When the InSb structure under an imposed strain of −0.4% is calculated with HSE with spin-orbit coupling, exact exchange interpolated by composition, the min(ΔEΓX, ΔEΓL) is 0.682 eV.

When the Ga2AsSb structure is calculated with HSE with spin-orbit coupling, exact exchange interpolated by composition, the min(ΔEΓX, ΔEΓL) is 0.130 eV.

When AlIn3Sb4 at +1% strain is calculated with HSE with spin-orbit coupling, exact exchange interpolated by composition, the min(ΔEΓX, ΔEΓL) is 0.398 eV.

We ran HSE with spin-orbit coupling, exact exchange interpolated by composition on the GaIn3As3P structure under an imposed strain of −1.15% and found that its min(ΔEΓX, ΔEΓL) is 0.476 eV.

When the GaIn3As4 structure under an imposed strain of −1.6% is calculated with HSE with spin-orbit coupling, exact exchange interpolated by composition, the min(ΔEΓX, ΔEΓL) is 0.566 eV.

When the GaSb structure under an imposed strain of +1.3% is calculated with HSE with spin-orbit coupling, exact exchange interpolated by composition, the min(ΔEΓX, ΔEΓL) is 0.245 eV.

When the GaIn3As3Sb structure under an imposed strain of −2% is calculated with HSE with spin-orbit coupling, exact exchange interpolated by composition, the min(ΔEΓX, ΔEΓL) is 0.493 eV.

We ran HSE with spin-orbit coupling, exact exchange interpolated by composition on Ga2In2As3P and found that its min(ΔEΓX, ΔEΓL) is 0.475 eV.

We ran HSE with spin-orbit coupling, exact exchange interpolated by composition on the InAs structure under an imposed strain of +1.3% and found that its min(ΔEΓX, ΔEΓL) is 1.21 eV.

When the GaInSb2 structure under an imposed strain of +1.5% is calculated with HSE with spin-orbit coupling, exact exchange interpolated by composition, the min(ΔEΓX, ΔEΓL) is 0.386 eV.